First-principles data

## amorphous In-Ga-Zn oxide (In:Ga:Zn = 4:2:3), In atom (bonded to 5 O; to 6 O without the defect; 2.46 Å from the defect) at an O vacancy (charge +2; the missing O was bonded to 2 In and 2 Zn; nearest metals Zn at 2.3 Å, In at 2.5 Å, Zn at 2.6 Å, In at 3.1 Å and In at 3.3 Å)
HSE06 on r2SCAN geometries results
remark: such values missed their lab check, which had only other elements; a learned potential made the glass
indium-115 quadrupolar coupling C_Q: 346 MHz

## gas-phase reaction GaH2(NEt2) → GaH2(NHEt) + C2H4
ωB97M-V results
remark: not checked against measurements
ΔH^‡(298 K), single step: 295.7 kJ/mol
one-step free-energy barrier, ΔG‡, at T = 298 K and p = 1 bar: 293 kJ/mol
one-step free-energy barrier, ΔG‡, at T = 500 K and p = 1 bar: 291 kJ/mol
one-step free-energy barrier, ΔG‡, at T = 700 K and p = 1 bar: 289 kJ/mol
ΔS^‡ for one step at 298 K, 1 bar: 9 J/(mol K)